DFT results

r²SCANh gives rhombohedral YHf6N9 (space group R-3) a net spin moment of 0.0 μB/atom.

DFT (r2SCAN) gives hexagonal PdO2 (space group P6_3mc) a net spin moment of 0.0 μB/atom.